Calculated properties

We ran r²SCAN+D3(BJ)-ATM+SOC on a 2D form of GaInSTe (R3m, no. 160) (3 layers) and found that its hole effective mass (harmonic mean over directions) is 0.189 m_e. We ran LDA on a 2D form of In₄SSe₃ (P2/m, no. 10) (1 layer) (remark: doubtful) and found that its hole effective mass (harmonic mean over directions) is 3.691 m_e. When Mg₂Se₅TeZn₄ (Cm, no. 8) is calculated with r2SCAN, the hole effective mass (harmonic mean over directions) is 0.384 m_e. When GaAl2As3 (Pmn21) is calculated with TASK, the hole effective mass (harmonic mean over directions) is 0.286 m_e. When the lithium rhodium sulfide LiRhS₂ (P3̄m1, no. 164) is calculated with r2SCAN, the hole effective mass (harmonic mean over directions) is 1.218 m_e. When Mo₅S₃Se₇ (Cm, no. 8) is calculated with r2SCAN, the hole effective mass (harmonic mean over directions) is 0.857 m_e. When AuI (gold(I) iodide) (C2/m, no. 12) is calculated with rVV10 (remark: doubtful), the hole effective mass (harmonic mean over directions) is 0.345 m_e. When LaBi2Sc3O9 (Cm) is calculated with mBJ, the hole effective mass (harmonic mean over directions) is 1.570 m_e. We ran r²SCAN+rVV10 on the calcium magnesium germanide CaMgGe (P4/nmm, no. 129) (remark: doubtful) and found that its hole effective mass (harmonic mean over directions) is 0.214 m_e. We ran PBEsol on Al₄GaP₂Sb₃ (Cm, no. 8) and found that its hole effective mass (harmonic mean over directions) is 0.205 m_e, its polycrystalline shear modulus in the Voigt-Reuss-Hill approximation is 34.86 GPa, its Young's modulus (Voigt–Reuss–Hill average) is 88.57 GPa, its Hill-averaged Poisson ratio is 0.270 and its Vickers hardness predicted by an empirical model is 5.264 GPa. We ran r2SCAN on the beryllium copper iodide BeCu₂I₄ (I4̄2m, no. 121) and found that its hole effective mass (harmonic mean over directions) is 0.738 m_e. We ran r2SCAN on In4Hf2SnO12 (P1) (remark: doubtful) and found that its hole effective mass (harmonic mean over directions) is 2.728 m_e.